DFT results

## monoclinic Ti₅NaSe₈ (space group C2/m, monoclinic), neutral vacant Ti site (Va_Ti) (site 3 of 3), 28-atom cell, μ_i = μ_i(pure element)
r2SCAN-L results
remark: doubtful: it includes the strain energy of another functional's geometry
formation enthalpy: 2.0 eV